DFT results

r2SCAN+rVV10 predicts that tetragonal Ag<sub>2</sub>CaF<sub>12</sub> in P-4m2 has a conduction-band effective mass parallel to the ab plane of 1.6 mₑ and an electron m* (∥ c) of 1.1 mₑ.
r²SCAN gives SrAg(HF2)F4 in P-1 an effective electron mass at 19° to the [110] direction of 3.5 mₑ and an effective electron mass at 25° to the [10−1] direction of 7.7 mₑ.
r²SCAN predicts that Li2Ba2CeS5 in C2/m has an electron m* (∥ b) of 8.0 mₑ.
r²SCAN predicts that tetragonal BeGa<sub>2</sub>S<sub>4</sub> in I-4 has a conduction-band effective mass parallel to the ab plane of 0.40 mₑ and an electron m* (∥ c) of 1.1 mₑ.
r2SCAN+rVV10 predicts that rhombohedral Cl<sub>6</sub>H<sub>3</sub>Tl in R3m has an electron m* (∥ c) of 0.75 mₑ.
r²SCAN predicts that triclinic ordered CuIn<sub>0.5</sub>Al<sub>0.5</sub>SeS in P1 has an electron effective mass at 18° from the normal to the ab plane of 0.19 mₑ and an electron mass transverse to that direction of 0.16 mₑ.
r2SCAN+U predicts that triclinic AlNiO<sub>8</sub>W<sub>2</sub> in P1 has a conduction-band effective mass 2° off the bc-plane normal of 5.5 mₑ, an electron effective mass at 5° from the normal to the ab plane of 12 mₑ and an effective mass of electrons at an angle of 5° to the crystallographic b axis of 30 mₑ.
r2SCAN+U gives rhombohedral Cr<sub>3</sub>Na<sub>3</sub>O<sub>8</sub>Ti in R-3m a conduction-band effective mass parallel to the ab plane of 3.9 mₑ and an electron m* (∥ c) of 22 mₑ.
r²SCAN predicts that tetragonal BaCuLaO<sub>4</sub> in I4mm has a conduction-band effective mass parallel to the ab plane of 3.1 mₑ and an electron m* (∥ c) of 3.0 mₑ.
r2SCAN+rVV10 predicts that triclinic C<sub>30</sub>H<sub>12</sub>F<sub>6</sub>N<sub>2</sub>O<sub>2</sub>S<sub>4</sub> in P-1 has a conduction-band effective mass at 5° from the a axis of 2.8 mₑ and an electron effective mass at 12° from the normal to the ac plane of 22 mₑ.
r²SCAN predicts that triclinic K<sub>2</sub>CaCr<sub>2</sub>O<sub>8</sub>·2H<sub>2</sub>O in P-1 has an effective electron mass at 5° to the [110] direction of 4.8 mₑ, an effective electron mass at 12° to the [1−10] direction of 7.9 mₑ and an electron effective mass at 7° from the normal to the ab plane of 11 mₑ.
r2SCAN+rVV10 predicts that tetragonal Cl<sub>6</sub>K<sub>2</sub>Ta in I4/mmm has a conduction-band effective mass parallel to the ab plane of 2.0 mₑ and an electron m* (∥ c) of 1.2 mₑ.
r²SCAN predicts that CaO<sub>6</sub>Si<sub>2</sub>Zn clinopyroxene has a conduction-band effective mass at 6° from the a axis of 0.41 mₑ, an electron m* (∥ b) of 0.43 mₑ and an electron effective mass at 6° from the normal to the ab plane of 0.44 mₑ.
r2SCAN+rVV10 gives monoclinic KPu<sub>2</sub>Se<sub>6</sub>Tl<sub>3</sub> in C2/m an electron m* (∥ b) of 11 mₑ and a conduction-band effective mass 6° off the bc-plane normal of 18 mₑ.
r2SCAN+U predicts that orthorhombic AgAuMnO<sub>4</sub> in Imma has an electron m* (∥ b) of 2.8 mₑ, an electron m* (∥ c) of 4.3 mₑ and an electron effective mass along [100] of 4.9 mₑ.
r2SCAN+rVV10 predicts that CsGd2CuTeS3 in Cmcm has an electron effective mass along [100] of 0.28 mₑ, an electron m* (∥ b) of 0.87 mₑ and an electron m* (∥ c) of 1.8 mₑ.
r2SCAN+rVV10 gives monoclinic Li<sub>2</sub>NpTe<sub>4</sub>Tl<sub>2</sub> in C2/m an electron m* (∥ b) of 2.4 mₑ, an effective electron mass at 17° to the [101] direction of 3.8 mₑ and an effective electron mass at 22° to the [10−1] direction of 12 mₑ.
r2SCAN+rVV10 predicts that monoclinic CeK<sub>2</sub>MgSe<sub>4</sub> in P2/m has an electron m* (∥ b) of 15 mₑ.
r2SCAN+rVV10 gives monoclinic C<sub>13</sub>H<sub>18</sub>N<sub>2</sub>O<sub>4</sub> in Cc an electron effective mass at 20° from the normal to the ab plane of 7.6 mₑ, a conduction-band effective mass at 20° from the a axis of 18 mₑ and an electron m* (∥ b) of 23 mₑ.
r2SCAN+rVV10 gives monoclinic CsPmS<sub>3</sub>Sn in P2<sub>1</sub>/m an electron m* (∥ b) of 0.20 mₑ, a conduction-band effective mass at 10° from the a axis of 2.7 mₑ and an electron effective mass at 10° from the normal to the ab plane of 3.1 mₑ.
r2SCAN+rVV10 predicts that monoclinic BrInSb<sub>2</sub>Se<sub>4</sub> in C2/m has an electron m* (∥ b) of 0.17 mₑ, a conduction-band effective mass at 17° from the a axis of 0.42 mₑ and an electron effective mass at 17° from the normal to the ab plane of 0.74 mₑ.
r2SCAN+rVV10 gives monoclinic Cl<sub>2</sub>TaTe<sub>2</sub> in C2/m an effective electron mass at 3° to the [10−1] direction of 0.19 mₑ, an effective electron mass at 16° to the [101] direction of 1.4 mₑ and an electron m* (∥ b) of 6.7 mₑ.
r²SCAN predicts that Cd2P3I in C2/c has a conduction-band effective mass 10° off the bc-plane normal of 0.24 mₑ, an electron m* (∥ b) of 0.36 mₑ and an electron mass 10° off the c-axis of 0.37 mₑ.
r²SCAN predicts that K3TlY2O6 in C2/m has a conduction-band effective mass at 5° from the a axis of 0.53 mₑ, an electron m* (∥ b) of 0.56 mₑ and an electron effective mass at 5° from the normal to the ab plane of 0.81 mₑ.
r2SCAN+U predicts that monoclinic CoO<sub>10</sub>P<sub>2</sub>V<sub>2</sub> in P2<sub>1</sub>/c has an effective electron mass at 7° to the [10−1] direction of 12 mₑ, an effective electron mass at 8° to the [101] direction of 20 mₑ and an electron m* (∥ b) of 38 mₑ.
r2SCAN+rVV10 predicts that monoclinic ordered ZrSe<sub>0.5</sub>S<sub>1.5</sub> in C2/m has an electron mass 11° off the c-axis of 0.37 mₑ, an electron m* (∥ b) of 0.56 mₑ and a conduction-band effective mass 11° off the bc-plane normal of 0.84 mₑ.
r²SCAN gives trigonal BaO<sub>8</sub>V<sub>2</sub>Zn<sub>2</sub> in P-3 a conduction-band effective mass parallel to the ab plane of 6.0 mₑ and an electron m* (∥ c) of 15 mₑ.
r2SCAN+rVV10 predicts that orthorhombic ordered K<sub>0.5</sub>Li<sub>0.5</sub>YSe<sub>2</sub> in Cmcm has an electron effective mass along [100] of 0.28 mₑ, an electron m* (∥ b) of 0.74 mₑ and an electron m* (∥ c) of 2.1 mₑ.
r2SCAN+rVV10 gives monoclinic Ag<sub>2</sub>Cs<sub>2</sub>PaSe<sub>4</sub> in C2/m an electron mass 17° off the c-axis of 3.0 mₑ, an electron m* (∥ b) of 4.6 mₑ and a conduction-band effective mass 17° off the bc-plane normal of 15 mₑ.
r2SCAN+U gives monoclinic MgO<sub>8</sub>V<sub>3</sub> in Cm an electron m* (∥ b) of 1.9 mₑ, a conduction-band effective mass 3° off the bc-plane normal of 5.3 mₑ and an electron mass 3° off the c-axis of 24 mₑ.
r²SCAN predicts that CrN in Cmcm has an electron m* (∥ c) of 0.42 mₑ, an electron effective mass along [100] of 7.6 mₑ and an electron m* (∥ b) of 8.8 mₑ.
r2SCAN+rVV10 predicts that rhombohedral AgBrCaSe in R-3m has a conduction-band effective mass parallel to the ab plane of 0.36 mₑ and an electron m* (∥ c) of 0.50 mₑ.